RuAgSn4 (space group I4/mcm) was studied in r2SCAN meta-GGA, where its mean Bader basin volume V_Bader of Ru equals 18.9 Å³, its mean Bader basin volume V_Bader of Ag equals 19.3 Å³ and its mean Bader basin volume V_Bader of Sn equals 22.6 Å³.
Zr6NbAu5 (space group Cmmm) was studied in r2SCAN meta-GGA, where its mean Bader basin volume V_Bader of Zr equals 15.1 Å³, its mean Bader basin volume V_Bader of Nb equals 21.4 Å³ and its mean Bader basin volume V_Bader of Au equals 25.4 Å³.
LaBiOTe2 (space group P4/nmm) was studied in r2SCAN+rVV10, where its mean Bader basin volume V_Bader of La equals 20.6 Å³, its mean Bader basin volume V_Bader of Bi equals 27.2 Å³, its mean Bader basin volume V_Bader of O equals 13.8 Å³ and its mean Bader basin volume V_Bader of Te equals 41.8 Å³.
FrRbCu2Te2 (space group Cm) was studied in r2SCAN+rVV10, where its mean Bader basin volume V_Bader of Fr equals 42.2 Å³, its mean Bader basin volume V_Bader of Rb equals 31.4 Å³, its mean Bader basin volume V_Bader of Cu equals 18.1 Å³ and its mean Bader basin volume V_Bader of Te equals 46.2 Å³.
Sc2VCo2 (space group C2/c) was studied in r2SCAN meta-GGA, where its mean Bader basin volume V_Bader of Sc equals 11.6 Å³, its mean Bader basin volume V_Bader of V equals 15.6 Å³ and its mean Bader basin volume V_Bader of Co equals 20.4 Å³.
Mo3S4 (space group R-3) was studied in r2SCAN meta-GGA, where its mean Bader basin volume V_Bader of Mo equals 13.2 Å³ and its mean Bader basin volume V_Bader of S equals 23.8 Å³.
Within r2SCAN meta-GGA, NiRu4Ir (space group Amm2) is found to have a mean Bader basin volume V_Bader of Ni of 10.6 Å³, a mean Bader basin volume V_Bader of Ru of 13.4 Å³ and a mean Bader basin volume V_Bader of Ir of 14.9 Å³.
Within r2SCAN meta-GGA, Hf2CrIr (space group Fm-3m) is found to have a mean Bader basin volume V_Bader of Hf of 13.4 Å³, a mean Bader basin volume V_Bader of Cr of 15.0 Å³ and a mean Bader basin volume V_Bader of Ir of 25.7 Å³.
VSi2 (space group Fddd) was studied in r2SCAN meta-GGA, where its mean Bader basin volume V_Bader of V equals 9.7 Å³ and its mean Bader basin volume V_Bader of Si equals 13.9 Å³.
Within r2SCAN meta-GGA, TiSnO4 (space group I-4m2) is found to have a mean Bader basin volume V_Bader of Ti of 7.2 Å³, a mean Bader basin volume V_Bader of Sn of 10.1 Å³ and a mean Bader basin volume V_Bader of O of 14.6 Å³.
Within r2SCAN meta-GGA, Y3CoAlS7 (space group P63) is found to have a mean Bader basin volume V_Bader of Y of 14.5 Å³, a mean Bader basin volume V_Bader of Co of 10.6 Å³, a mean Bader basin volume V_Bader of Al of 4.9 Å³ and a mean Bader basin volume V_Bader of S of 26.6 Å³.
C20H40Cl2CoN8O6 (space group P-1) was studied in r2SCAN+rVV10, where its mean Bader basin volume V_Bader of N equals 12.0 Å³, its mean Bader basin volume V_Bader of H equals 5.0 Å³, its mean Bader basin volume V_Bader of Co equals 9.4 Å³, its mean Bader basin volume V_Bader of C equals 9.2 Å³, its mean Bader basin volume V_Bader of O equals 19.5 Å³ and its mean Bader basin volume V_Bader of Cl equals 34.7 Å³.
Within r2SCAN+rVV10, Fr3Rb2(O2)4 (space group C2/m) is found to have a mean Bader basin volume V_Bader of Fr of 41.2 Å³, a mean Bader basin volume V_Bader of Rb of 25.6 Å³ and a mean Bader basin volume V_Bader of O of 16.9 Å³.
LiTl4Np3Te8 (space group R-3m) was studied in r2SCAN+rVV10, where its mean Bader basin volume V_Bader of Li equals 4.5 Å³, its mean Bader basin volume V_Bader of Tl equals 31.7 Å³, its mean Bader basin volume V_Bader of Np equals 23.2 Å³ and its mean Bader basin volume V_Bader of Te equals 43.0 Å³.
Mg14NbCu (space group P-6m2) was studied in r2SCAN meta-GGA, where its mean Bader basin volume V_Bader of Mg equals 15.2 Å³, its mean Bader basin volume V_Bader of Nb equals 81.5 Å³ and its mean Bader basin volume V_Bader of Cu equals 40.3 Å³.
Within r2SCAN+rVV10, Tl7Sb2 (space group Im-3m) is found to have a mean Bader basin volume V_Bader of Tl of 28.7 Å³ and a mean Bader basin volume V_Bader of Sb of 33.3 Å³.